First-principles data

Hg₃MnTe₄ in P4̄3m, no. 215 was studied in r2SCAN+rVV10, where its mean Mn spin moment together with the spin it induces in its surroundings equals 5 Bohr magnetons.
CrGe in P2₁3, no. 198 was studied in r2SCAN, where its mean Cr spin moment together with the spin it induces in its surroundings equals 2.66 Bohr magnetons.